First-principles data

* chd adsorbed on Si/Ti-terminated Ti5Si3(0001), chd: 1,3-cyclohexadiene: rev-vdW-DF2 (remark: this method missed its lab check; the program warned about an electronic state) chemisorption or physisorption energy (negative if bound) -2.56 eV, formation energy relative to CH4(g) and H2(g) 3.99 eV
* a-GaZnO (Ga:Zn = 2:1), O atom (bonded to 2 Ga and 1 Zn at 1.86 to 2.09 Å), no defects, quench #3: r²SCAN (remark: such values missed their lab check; a learned potential made the glass) oxygen-17 quadrupolar coupling C_Q 4.88 MHz, η_Q 0.41
* InGaZnO4 (P2/m), Sn on Ga's site next to a vacancy of In, with its cations ordered, on the In site with 6 O neighbours at a mean 2.19 Å, net spin 2 μB at charge +2 and 1 μB at charge +1: HISS + one-dimensional multiphonon theory with HSE06 coupling (remark: the same atoms are lower as another defect; other routes probably dominate; such values missed their lab check badly, and real capture can be far faster) direct multiphonon electron capture cross-section at 300 K, charge state +2 4.2e-19 cm²
* Mo (molybdenum) (Im-3m), random substitution of molybdenum by tin, defect-to-lattice-site ratio 12.0:100: r²SCAN on PBEsol geometries density of states at the Fermi level 0.55 states/(eV atom)
* HfZrO4 (HZO) (Pc), Ta–La complex (Ta_Hf–La_Zr), polar orthorhombic phase, Hf and Zr in alternate (001) planes, charge -1, spin 1/2, about C1 symmetry, nucleus: O with 1 Hf at 2.07 Å, 2 Zr at 2.19 to 2.20 Å and 1 Ta at 2.30 Å, 2.3 Å from the atom with the most spin: r²SCAN on HSE06 geometries (remark: the sign means little, as η is near 1) e²qQ/h for ¹⁷O 0.99 MHz
* SnO2 in non-crystalline form, reaction Sn-O + NH3 → Sn-NH2 + H-O of one molecule with one Sn-O bond, breaking one 2.01 Å bond, chosen for its low saddle-point energy, between an attacked Sn with 6 O ligands and a leaving O linking 3 Sn at 132° and 138° to the bond: r²SCAN on r²SCAN+rVV10 geometries (remark: barely checked against measurements; a learned potential made the glass; other bonds change too; probably about 0.2 eV too low, to judge by coupled cluster on molecules; the search is unsure in glasses with a metal; the attacked bond doesn't fully break) transition-state energy relative to the gas-phase molecule and pristine glass 0.34 eV
* ferroelectric orthorhombic hafnium oxide, Ti–Si complex (Ti_Hf–Si_Hf), charge -3, spin 3/2, about C1 symmetry, nucleus: Hf with 7 O at 2.09 to 2.19 Å, 3.91 Å from the atom with the most spin: DD-PBE0 on HSE06 geometries (remark: a state with opposed spins is lower; the ground state is unsure; the electron may be partly the host's own) net unpaired spin inside the atomic Voronoi polyhedron 0.009 electrons
* SiI2CH3* → SiICH3* + I* on Si-terminated ZrSi2(021) (c < a < b): RPBE//rev-vdW-DF2 E_TS − E_IS, with the adsorbed reactant as initial state 0.35 eV
* amorphous In-Ga-Zn-O (In:Ga:Zn = 1:3:6), O atom (bonded to 1 Ga and 2 Zn; 2.99 Å from the defect) at interstitial H (charge -1; as H on metal; nearest metals Zn at 1.7 Å, Ga at 1.7 Å, Zn at 2.5 Å, Zn at 2.9 Å and Zn at 3.1 Å): r²SCAN (remark: such values missed their lab check; a learned potential made the glass; usually not the lowest form at this charge) oxygen-17 quadrupolar coupling C_Q 4.66 MHz, η_Q 0.85
* reaction of HF with SiF3–OSiH3 (model compound for SiO2) that cleaves the Si–O linkage in aqueous solution, 2 added explicit waters, c(etchant) = 1 mol/L, along the associative path: r²SCAN-D4/SMD//B3LYP-D4 (remark: this method missed its lab check) Gibbs free energy barrier at 25 °C (largest rise from the reactants or any preceding minimum) 37.2 kJ/mol, log10 of the pseudo-first-order Eyring rate constant per bond in s⁻¹ at 25 °C and 1 mol/L etchant 6.3
* the reaction Co(tmeda)Cl2* → CoCl2* + tmeda* on Si-terminated CoSi2(111) precovered with 8.1 H per nm², 1.49 nm² cell, tmeda: tetramethylethylenediamine: rev-vdW-DF2 (remark: the layer has a lower arrangement that the search missed) d_TS(Co-N), breaking bond 3.25 angstrom, magnitude of the imaginary frequency at the transition state in the rigid-slab approximation 56 1/cm, total net Bader charge of the adsorbed species in the TS geometry -0.80 e, ZPE correction to the forward barrier -0.03 eV
* m-zirconia, F–Nb complex (F_i–Nb_Zr), charge -2, spin 1, about C1 symmetry, nucleus: Zr with 7 O at 2.03 to 2.30 Å, 3.39 Å from the atom with the most spin: DD-PBE0 on HSE06 geometries net unpaired spin inside the atomic Voronoi polyhedron 0.009 electrons
* amorphous In-Ga-Zn-O (In:Ga:Zn = 10:1:1), In atom (bonded to 5 O; 3.62 Å from the defect) at an O vacancy with one H 2.7 Å away (charge -1; as H on metal; the missing O was bonded to 3 In; the metals nearest to the vacant site are Ga at 1.6 Å, In at 2.1 Å, In at 2.1 Å, In at 2.2 Å and In at 3.9 Å): LAK on r²SCAN geometries (remark: such values missed their lab check, which had only other elements; a learned potential made the glass; it may ionize in a larger cell; metals trap two of the electrons, and in HSE06 such forms are almost never as stable as charge +1) C_Q(¹¹⁵In) 197 MHz
* slab of AlN(10-10) with one OH adsorbed at each top-layer Al site and one H at each top-layer N site, etch step *NH + HBr(g) → Br (held as an anion, near the surface but with no covalent bond to it) + *NH-H (HBr splitting its H-Br bond), simulation cell of 0.93 nm²: rev-vdW-DF2//r²SCAN+rVV10 (remark: not checked against measurements; other bonds change too; the surface is metastable, as it has a lower form) E(product) − E(separated reactants) -0.84 eV
* gas-phase dissociative electron attachment e⁻ + V(SiMe3)Cl3 → V(SiMe3)Cl2 + Cl⁻: PBE0-D3(BJ)//ωB97X-D3(BJ) (remark: not checked against measurements) 0 K thermochemical threshold energy 0.09 eV
* bare Pd(111), reaction AlMe3 → AlMe2* + Me* (dissociative adsorption), 1.05 nm² cell: transition-state theory on r²SCAN+rVV10 (remark: this method missed its lab check on barriers; r2SCAN+rVV10's magnetism here may be an artefact) log k (base 10, s⁻¹) referenced to the adsorbed state, T = 100 °C 11.7, log k (base 10, s⁻¹) referenced to the adsorbed state, T = 200 °C 11.9, log k (base 10, s⁻¹) referenced to the adsorbed state, T = 300 °C 12.1, log k (base 10, s⁻¹) referenced to the adsorbed state, T = 400 °C 12.2
* W (Im-3m), step along [-111] on the (211) surface, unreconstructed, one layer high, from the vicinal (734) surface with terraces 15.6 Å wide: PBEsol decrease in step formation energy per step period upon structural relaxation -85 meV, number of extra broken bonds per step period relative to the terraces (3.28 Å cutoff) 0.00, translational period parallel to the ledge 2.73 angstrom, step height 1.29 angstrom
* Ag diffusion along the coincidence interface of Cu(111) with Ta-terminated trigonal Ta2N(0001), matched at 13:9 surface cells, rotated by 13.9°, Ta2N strained by -1.2% and -1.2%: PBEsol (remark: the same calculation in r2SCAN missed its lab check; an idealized interface) Q = E_f + E_m along [-101] (E_f = 0 if no defect must form) 1.78 eV, Q = E_f + E_m along [1-21] (E_f = 0 if no defect must form) 1.78 eV, activation energy difference relative to bulk diffusion, along the easiest direction -0.14 eV, activation energy of the triple product sδD_gb minus that of bulk diffusion (easiest direction) -0.35 eV
* theta-alumina, N–Mg complex (N_O–Mg_Al), charge +1, spin 1/2, on the O site with 3 Al at a mean 1.83 Å and the Al site with 6 O at a mean 1.93 Å, about C1 symmetry, nucleus: N with 1 O at 1.38 Å and 2 Al at 1.91 to 2.10 Å, part of the defect and with the most spin: HSE06 principal component of A(¹⁴N) with the smallest absolute value -6.60 MHz, ¹⁴N HFC principal value A_ii (second largest in magnitude) -8.23 MHz, A(¹⁴N) principal value (largest in magnitude) 106 MHz, core-polarization correction to the ¹⁴N Fermi-contact hyperfine coupling -37.2 MHz
* a-InGaO (In:Ga = 1:1), O atom (bonded to 1 In and 2 Ga; 3.95 Å from the defect) at interstitial H (charge -1; as a hydroxyl; nearest metals In at 2.4 Å, Ga at 2.4 Å, Ga at 2.5 Å, Ga at 2.8 Å and Ga at 3.1 Å): LAK on r²SCAN geometries (remark: such values missed their lab check; a learned potential made the glass; it may ionize in a larger cell; metals trap two of the electrons, and in HSE06 such forms are almost never as stable as charge +1) oxygen-17 quadrupolar coupling C_Q -4.16 MHz
* a-GaZnO (Ga:Zn = 5:1), O atom (bonded to 3 Ga; 2.62 Å from the defect) at interstitial H (charge +1; as a hydroxyl; nearest metals Ga at 2.4 Å, Ga at 2.4 Å, Ga at 2.6 Å, Zn at 2.7 Å and Zn at 3.1 Å): r²SCAN (remark: not checked against measurements; a learned potential made the glass; without the cell's charged background, about 0.2 eV higher per unit of positive charge; with the core hole its sign may differ) O 1s binding energy shift in the initial-state approximation, relative to the O mean in the pristine film -0.18 eV, defect-induced initial-state shift in the O 1s binding energy of the same atom 0.12 eV
* structurally rearranged model of a-Si3N4 with F and NH species, one impact of a neutral 50 eV Ar atom, incidence along the surface normal, lateral distance 0.33 Å to the H atom 1.0 Å below the top and 0.78 Å to the N atom 1.8 Å below the top, slab temperature 0 K: r²SCAN molecular dynamics (remark: the slab is thin for this impact; one trajectory, not a mean; a learned potential made the glass) kinetic energy of the retained atoms at the end of the 319 fs run 10.29 eV, ΔPE at the last time step (319 fs) 17.13 eV, final energy loss to the surrounding solid through damping after 319 fs 23.36 eV
* normal Si-Si bond in the near-interface region of SiO2 on (001)-oriented Si (model 2), 1.9 Å into the Si from interface 1, total charge 0, reaction: Si-Si + HF → Si-F + H-Si: HISS + transition-state theory with a kT/h prefactor (remark: one path at one site in one model; an end point may not be fully relaxed; not checked against measurements) zero-point-corrected log10 of the reverse reaction rate in s⁻¹ at 125 °C -20.8, zero-point-corrected log10 of the reverse reaction rate in s⁻¹ at 400 °C -6.8
* reaction Al(CH3CH(CH2)CH3)2* + Ni(tmeda)Cl2* → Al(CH3CH(CH2)CH3)2Cl* + Ni(tmeda)Cl* on Al/Ni-terminated NiAl(110), tmeda: tetramethylethylenediamine: r²SCAN+rVV10//rev-vdW-DF2 (remark: the same calculation in rev-vdW-DF2 missed its lab check; the path may rise further; only an estimate, as no saddle converged; further bonds break past the saddle) activation energy relative to the separately adsorbed reactants 0.31 eV
* rock-salt magnesium oxide, Mn on the Mg site (Mn_Mg), charge +1, spin 2, about D4h symmetry, nucleus: O with 1 Mn at 1.98 Å and 5 Mg at 2.12 to 2.26 Å, 1.98 Å from the atom with the most spin, mean of 4 alike: HSE06 a_iso(¹⁷O) -1.57 MHz, A_dip(¹⁷O) (A∥ = A_iso + 2A_dip) 1.52 MHz, e²qQ/h for ¹⁷O -2.96 MHz, quadrupolar asymmetry parameter η_Q 0.12, net unpaired spin inside the atomic Voronoi polyhedron 0.013 electrons, site-projected net spin of p character (PAW sphere) -0.002 electrons
* rebonded SB-stepped Si(001)-2×1 surface (otherwise bare), reaction Br* + H* → HBr(g) (recombinative desorption) at the two atoms of the upper terrace's last dimer (Si-Br and Si-H), A = 4.73 nm² per surface cell: HSE06-D3(BJ)//r²SCAN+rVV10 (remark: not checked against measurements; other bonds change too; the steps were kept buckled, though a level form with spins is lower in some methods) E_rxn to fully separated products 2.89 eV
* zinc-blende aluminum arsenide, Be on the Al site (Be_Al), ground-state configuration in each charge state: HSE06 (remark: not checked against measurements) ΔE_f (q = -1, E_F = E_VBM) at a hydrostatic volume change ΔV/V_0 = -1.5% -82 meV, ΔE_f (q = -1, E_F = E_VBM) at a hydrostatic volume change ΔV/V_0 = +1.5% 76 meV, ΔE_form (-2% biaxial strain, (001) plane, q = -1, E_F at VBM) -189 meV, ΔE_form (+2% biaxial strain, (001) plane, q = -1, E_F at VBM) -21 meV, change in defect formation energy at -1% strain under uniaxial stress along [110], charge state -1, Fermi level at the VBM -89 meV, change in defect formation energy at +1% strain under uniaxial stress along [110], charge state -1, Fermi level at the VBM -5 meV
* elementary step CH3OH* → CH3* + OH* over Ru(10-15) at a (Cp) precoverage of 1.8 per nm², in-plane cell area 1.69 nm²: optB88-vdW//rev-vdW-DF2 (remark: not checked against measurements) ΔE of reaction with adsorbates at infinite separation -1.55 eV
* amorphous In-Ga-Zn oxide (In:Ga:Zn = 3:1:1), metal atom (of those within 4 Å) whose 1s level changes most at interstitial H (charge +1): HSE06 ΔSCF on r²SCAN geometries (remark: not checked against measurements; a learned potential made the glass; without the cell's charged background, about 0.2 eV higher per unit of positive charge) average Ga 2p binding energy shift for 4 sites occupied by Ga, with respect to the Ga average in the defect-free film 0.15 eV, minimum Ga 2p core-level binding-energy shift over 4 Ga sites (relative to the Ga mean in the defect-free film) -0.01 eV, XPS binding-energy shift of Ga 2p from the gallium average in the defect-free film (highest value among 4 sites where the probed atom is Ga) 0.29 eV
* a-GaZnO (Ga:Zn = 1:2), O atom (bonded to 3 Ga; 2.64 Å from the defect) at an O vacancy holding one H (charge +1; as H on metal; the missing O was bonded to 1 Ga and 2 Zn; nearest metals Ga at 1.7 Å, Zn at 1.9 Å, Zn at 3.3 Å, Zn at 3.3 Å and Ga at 3.3 Å): LAK on r²SCAN geometries (remark: such values missed their lab check; a learned potential made the glass) oxygen-17 quadrupolar coupling C_Q 5.62 MHz
* zinc-blende ZnSe, vacancy–N complex (V_Se–N_Se), charge -1, Cs symmetry, local vibrational mode: the 2nd highest of 4: HSE06 at r²SCAN's lattice (remark: the structure may be metastable in r2SCAN) harmonic vibrational frequency (64-site supercell, single k-point) 542 1/cm
* amorphous In-Ga-Zn oxide (In:Ga:Zn = 4:1:1), O atom (bonded to 4 In; 2.79 Å from the defect) at an O vacancy (charge +2; the missing O was bonded to 2 In and 1 Ga; nearest metals In at 2.5 Å, Ga at 2.6 Å, In at 2.6 Å, In at 3.2 Å and In at 3.5 Å): r²SCAN (remark: such values missed their lab check; a learned potential made the glass) oxygen-17 quadrupolar coupling C_Q -2.37 MHz, η_Q 0.81